Computed values

hexagonal BaP [No. 189] by r²SCAN+rVV10 => highest phonon frequency ω_max 438 cm^-1, first moment of the normalized phonon density of states 147 cm^-1, Debye temperature from the mean phonon frequency 281 K, largest phonon DOS gap 124 cm^-1, ZPE 27.3 meV atom⁻¹, specific heat at constant volume at 298 K 0.281 kJ/(kg K)
monoclinic FSeZn [No. 5] by r2SCAN => highest phonon frequency ω_max 529 cm^-1, zone-center wavenumber νLO of the highest longitudinal mode 529 cm^-1, first moment of the normalized phonon density of states 195 cm^-1, Debye temperature from the mean phonon frequency 374 K, largest phonon DOS gap 81 cm^-1, ZPE 36.3 meV atom⁻¹
orthorhombic LuO₃Rh [No. 62] by r2SCAN => highest phonon frequency ω_max 670 cm^-1, zone-center wavenumber νLO of the highest longitudinal mode 670 cm^-1, first moment of the normalized phonon density of states 347 cm^-1, Debye temperature from the mean phonon frequency 665 K, largest phonon DOS gap 7 cm^-1, ZPE 64.5 meV atom⁻¹
monoclinic FeS₆Ta₂ [No. 8] by r²SCAN+rVV10 => highest phonon frequency ω_max 414 cm^-1, first moment of the normalized phonon density of states 266 cm^-1, Debye temperature from the mean phonon frequency 510 K, largest phonon DOS gap 41 cm^-1, ZPE 49.5 meV atom⁻¹, specific heat at constant volume at 298 K 0.316 kJ/(kg K)
Ta2C [Pnma] by r2SCAN => highest phonon frequency ω_max 720 cm^-1, first moment of the normalized phonon density of states 323 cm^-1, Debye temperature from the mean phonon frequency 619 K, largest phonon DOS gap 372 cm^-1, ZPE 60.0 meV atom⁻¹, specific heat at constant volume at 298 K 0.158 kJ/(kg K)
monoclinic As₂NaO₇Sc [No. 5] by r2SCAN => highest phonon frequency ω_max 975 cm^-1, zone-center wavenumber νLO of the highest longitudinal mode 974 cm^-1, first moment of the normalized phonon density of states 396 cm^-1, Debye temperature from the mean phonon frequency 759 K, largest phonon DOS gap 216 cm^-1, ZPE 73.6 meV atom⁻¹
monoclinic Ag₂Al₂S₃Te [No. 5] by r2SCAN => highest phonon frequency ω_max 474 cm^-1, zone-center wavenumber νLO of the highest longitudinal mode 474 cm^-1, first moment of the normalized phonon density of states 204 cm^-1, Debye temperature from the mean phonon frequency 392 K, largest phonon DOS gap 48 cm^-1, ZPE 38.0 meV atom⁻¹
tetragonal BaBi₂OSr₃ [No. 107] by r²SCAN+rVV10 => highest phonon frequency ω_max 359 cm^-1, zone-center wavenumber νLO of the highest longitudinal mode 301 cm^-1, first moment of the normalized phonon density of states 119 cm^-1, Debye temperature from the mean phonon frequency 228 K, largest phonon DOS gap 19 cm^-1, ZPE 22.1 meV atom⁻¹
orthorhombic OsSb₂ (osmium diantimonide) [No. 58] by r2SCAN => highest phonon frequency ω_max 238 cm^-1, zone-center wavenumber νLO of the highest longitudinal mode 238 cm^-1, first moment of the normalized phonon density of states 155 cm^-1, Debye temperature from the mean phonon frequency 298 K, largest phonon DOS gap 0 cm^-1, ZPE 28.9 meV atom⁻¹
orthorhombic Cu₂O₅Y₂ [No. 33] by r2SCAN => highest phonon frequency ω_max 632 cm^-1, first moment of the normalized phonon density of states 314 cm^-1, Debye temperature from the mean phonon frequency 602 K, largest phonon DOS gap 0 cm^-1, ZPE 58.4 meV atom⁻¹, specific heat at constant volume at 298 K 0.471 kJ/(kg K)
rhombohedral O₆RhY₃ [No. 148] by r2SCAN => highest phonon frequency ω_max 644 cm^-1, zone-center wavenumber νLO of the highest longitudinal mode 644 cm^-1, first moment of the normalized phonon density of states 335 cm^-1, Debye temperature from the mean phonon frequency 643 K, largest phonon DOS gap 16 cm^-1, ZPE 62.3 meV atom⁻¹
RbLiF2 [C2/c] by r2SCAN => highest phonon frequency ω_max 639 cm^-1, zone-center wavenumber νLO of the highest longitudinal mode 639 cm^-1, first moment of the normalized phonon density of states 252 cm^-1, Debye temperature from the mean phonon frequency 483 K, largest phonon DOS gap 59 cm^-1, ZPE 46.9 meV atom⁻¹
RbDy2CuSe4 [Cmcm] by r²SCAN+rVV10 => highest phonon frequency ω_max 217 cm^-1, zone-center wavenumber νLO of the highest longitudinal mode 217 cm^-1, first moment of the normalized phonon density of states 123 cm^-1, Debye temperature from the mean phonon frequency 236 K, largest phonon DOS gap 0 cm^-1, ZPE 22.8 meV atom⁻¹
orthorhombic CSiV₃ [No. 63] by r2SCAN => highest phonon frequency ω_max 726 cm^-1, first moment of the normalized phonon density of states 355 cm^-1, Debye temperature from the mean phonon frequency 681 K, largest phonon DOS gap 151 cm^-1, ZPE 66.0 meV atom⁻¹, specific heat at constant volume at 298 K 0.501 kJ/(kg K)
Ca5Bi3F [I4/mcm] by r²SCAN+rVV10 => highest phonon frequency ω_max 316 cm^-1, zone-center wavenumber νLO of the highest longitudinal mode 314 cm^-1, first moment of the normalized phonon density of states 138 cm^-1, Debye temperature from the mean phonon frequency 264 K, largest phonon DOS gap 39 cm^-1, ZPE 25.6 meV atom⁻¹
rhombohedral NaZr₂(AsO₄)₃ (sodium zirconium arsenate) [No. 167] by r2SCAN => highest phonon frequency ω_max 1032 cm^-1, zone-center wavenumber νLO of the highest longitudinal mode 1032 cm^-1, first moment of the normalized phonon density of states 390 cm^-1, Debye temperature from the mean phonon frequency 748 K, largest phonon DOS gap 297 cm^-1, ZPE 72.6 meV atom⁻¹
chalcophanite (ZnMn₃O₇·3H₂O) by r²SCAN+U+rVV10 => highest phonon frequency ω_max 3589 cm^-1, zone-center wavenumber νLO of the highest longitudinal mode 3589 cm^-1, first moment of the normalized phonon density of states 795 cm^-1, Debye temperature from the mean phonon frequency 1524 K, largest phonon DOS gap 1868 cm^-1, ZPE 147.8 meV atom⁻¹
orthorhombic MgAlB₁₄ (aluminium magnesium boride) [No. 74] by r2SCAN => highest phonon frequency ω_max 1072 cm^-1, first moment of the normalized phonon density of states 628 cm^-1, Debye temperature from the mean phonon frequency 1205 K, largest phonon DOS gap 36 cm^-1, ZPE 116.8 meV atom⁻¹, specific heat at constant volume at 298 K 0.996 kJ/(kg K)
trigonal CrSTe [No. 156] by r²SCAN+rVV10 => highest phonon frequency ω_max 348 cm^-1, first moment of the normalized phonon density of states 183 cm^-1, Debye temperature from the mean phonon frequency 351 K, largest phonon DOS gap 109 cm^-1, ZPE 34.0 meV atom⁻¹, specific heat at constant volume at 298 K 0.326 kJ/(kg K)
monoclinic AsFeP [No. 14] by r2SCAN => highest phonon frequency ω_max 455 cm^-1, zone-center wavenumber νLO of the highest longitudinal mode 455 cm^-1, first moment of the normalized phonon density of states 281 cm^-1, Debye temperature from the mean phonon frequency 539 K, largest phonon DOS gap 0 cm^-1, ZPE 52.3 meV atom⁻¹
C15 HfNi₂ [No. 227] by r2SCAN => highest phonon frequency ω_max 354 cm^-1, first moment of the normalized phonon density of states 166 cm^-1, Debye temperature from the mean phonon frequency 319 K, largest phonon DOS gap 11 cm^-1, ZPE 30.9 meV atom⁻¹, specific heat at constant volume at 298 K 0.237 kJ/(kg K)
cubic F₆NaRhTl₂ [No. 225] by r2SCAN => highest phonon frequency ω_max 549 cm^-1, zone-center wavenumber νLO of the highest longitudinal mode 549 cm^-1, first moment of the normalized phonon density of states 215 cm^-1, Debye temperature from the mean phonon frequency 412 K, largest phonon DOS gap 204 cm^-1, ZPE 39.9 meV atom⁻¹
Li2BaCaP2 [P-3m1] by r2SCAN => highest phonon frequency ω_max 436 cm^-1, zone-center wavenumber νLO of the highest longitudinal mode 436 cm^-1, first moment of the normalized phonon density of states 219 cm^-1, Debye temperature from the mean phonon frequency 421 K, largest phonon DOS gap 90 cm^-1, ZPE 40.8 meV atom⁻¹
MgZnPdF6 [P-31c] by r2SCAN => highest phonon frequency ω_max 534 cm^-1, zone-center wavenumber νLO of the highest longitudinal mode 534 cm^-1, first moment of the normalized phonon density of states 276 cm^-1, Debye temperature from the mean phonon frequency 529 K, largest phonon DOS gap 0 cm^-1, ZPE 51.3 meV atom⁻¹